DFT results

| Formula | Case | Method | Remark | Result |
|---|---|---|---|---|
| reaction Si₃H₈(a) → SiH₃SiHSiH₃(a) + H(a) on IrSi(011), Si termination, b < a < c axis convention | - | rev-vdW-DF2 | not checked against measurements; an adsorbate has partly split | ΔE of reaction with adsorbates at infinite separation -2.08 eV |
| vacuum-separated HfO₂ (110) slab containing 3 cation layers and constructed from the monoclinic structure (space group P21/c) | zero adsorbate coverage | r²SCAN+rVV10 | this method missed its lab check; it may have no barrier to the lower form; only metastable | interlayer relaxation between cation layers 1 and 2 relative to the bulk (numbered from the surface with the higher vacuum level) -4.9 %; interlayer relaxation between cation layers 2 and 3 relative to the bulk (numbered from the surface with the higher vacuum level) -5.5 % |
| a-InGaZnO (In:Ga:Zn = 5:1:3) | Ga atom (bonded to 5 O; 2.50 Å from the defect) at an O vacancy (charge +2; the missing O was bonded to 3 In and 1 Ga; nearest metals In at 2.3 Å, In at 2.3 Å, Ga at 2.5 Å, In at 2.6 Å and In at 3.4 Å) | HSE06 on r²SCAN geometries | such values missed their lab check; a learned potential made the glass | C_Q (e²qQ/h) of ⁷¹Ga 19.2 MHz |
| Si-O bond breaking by aqueous NH₄⁺ HF₂⁻ etchant in the Si(OSiH₃)₂(CH₃)-OSiH₃ cluster model of low-k carbon-doped oxide | 3 additional explicit water molecules, 1 M preassociated etchant, associative pathway | ωB97M-V/SMD//B3LYP-D4 | this method missed its lab check | Eel(reactant complex) − Eel(separated reactants) -31.1 kJ mol⁻¹; TS1 electronic energy relative to the free reactants (Si-F bond forms) -8.4 kJ mol⁻¹; electronic energy of the intermediate (IM, adduct) relative to the separated-reactant asymptote -16.6 kJ mol⁻¹; E_elec(TS2, Si–O breaking and H transfer) − E_elec(separated reactants) -7.5 kJ mol⁻¹; ΔE_elec of the product complex vs. separated reactants -34.8 kJ mol⁻¹ |